crystal	symmetry	system	method	remark	mass-weighted displacement ΔQ between the charge states (+1/0) [amu^½ Å]	largest displacement of an atom between the charge states (+1/0) [Å]
β-silicon nitride	-	nitrogen-on-silicon antisite defect, spin state with total moment 0 μB for defect charge +1 and 1 μB for defect charge 0	r2SCAN	-	2.96	0.41
monoclinic hafnia	P2₁/c	sulfur atom occupying an oxygen lattice site, O site with 3 Hf ligands, mean bond length 2.08 Å, net spin moment 1 μB when the charge is +1 and 0 μB when it is 0	HSE06	it has rearranged away from the named sites; one charge is never the lowest (negative U)	2.99	0.34